Computed values

exit-channel complex of the protolysis PtF₆(g) + CH₃CH₂OH(g) → Pt(CH₃CH₂O)F₅(g) + HF(g), triplet; ωB97X-D3(BJ); hydrogen–fluorine distance for the bond that the reaction forms 0.94 angstrom; bond order (Mayer) of the H–F bond formed on going from reactants to products 0.92